amorphous InGaZnO$_4$ cooled from the melt at 270 K/ps, O atom (bonded to 2 In and 1 Zn; 3.99 Å from the defect) at an O vacancy (charge +2; the missing O was bonded to 2 Ga and 1 Zn; nearest metals Ga at 2.1 Å, Ga at 2.7 Å, Zn at 2.7 Å, Ga at 3.4 Å and Zn at 3.9 Å) by r2SCAN meta-GGA (remark: such values missed their lab check; a learned potential made the glass; the sign means little, as η is near 1) => electric quadrupole coupling constant C_Q of the O-17 nucleus 4.32 MHz, η$_Q$ 0.91